DFT results

Zr3Rh2NiGa3 (P-62m) by PET-OMat-S (machine-learned potential) -> elastic constant C44 80.35 GPa, Poisson's ratio (Hill average) 0.325, longitudinal speed of sound in a polycrystal 5.110 km/s, transverse speed of sound in a polycrystal 2.605 km/s, elastic Debye temperature 339.6 K
Ag3LiS2 (R-3m) by SCAN+rVV10 -> volume 23.0 Å³/atom